compound & space group & system & method & result & experiment \\
\hline
CaIrSn & P4/nmm & at 3 gigapascals & PET-OMAD-S (machine-learned potential) & atomic volume 21.5 Å³/atom & - \\
Cu$_2$S$_2$Se$_2$TiZn & Fmm2 & - & PBEsol & conduction-band effective mass 1.11 mₑ & - \\
InB$_{4}$P$_{5}$ & R3m & - & PET-OMat-S (machine-learned potential) & formation energy per atom -0.20 eV per atom & - \\
tetragonal perovskite SrRuO$_{3}$ & I4/mcm & +1% isotropic strain within the (110) plane & LDA & net spin moment 0.28 μ_B/atom & unstrained SrRuO3 (Pnma): saturation moment per atom = 0.32 μB \\